First-principles data

## Co$_{3}$NbTi$_{4}$ [P4/mmm]
GGA-PBEsol results
volume: 13.8 Å³ per atom

## PbTe$_{2}$ [I4/mcm]
r²SCAN results
volume: 33.8 Å³ per atom

## NiIr$_{2}$ScB [P4/mmm]
vdW-DF3-opt2 results
volume: 13.2 Å³ per atom

## LiSbTe$_{2}$ [R$\bar{3}$m]
HSE results
volume: 28.0 Å³ per atom

## Au$_{3}$RhHf$_{2}$ [P4mm], +0.5% [110] uniaxial strain
HISS results
volume: 17.7 Å³ per atom

## MgCd2Be2Te5 [I-4m2]
PET-MAD-S 1.6 (machine-learned potential) results
volume: 29.4 Å³ per atom

## HfSnPtSe3S3 [P1]
r²SCAN+rVV10 results
volume: 23.7 Å³ per atom

## CaB$_{2}$C$_{2}$ [Pnnm]
GGA-PBEsol results
volume: 10.8 Å³ per atom

## Rh$_{9}$CrTa$_{2}$ [P$\bar{3}$m1]
GGA-PBEsol results
volume: 13.9 Å³ per atom

## Al$_{2}$Sr$_{3}$O$_{6}$ [I4/mmm]
PET-OMAD-S+D3(BJ) (machine-learned potential) results
volume: 12.4 Å³ per atom

## AlSCl [P3m1]
HSE06+D3 results
volume: 24.0 Å³ per atom

## Cd$_{3}$Mg$_{3}$Se$_{2}$Te$_{4}$ [P3m1], (0001)-plane biaxial strain: +0.5%
r²SCAN results
volume: 32.2 Å³ per atom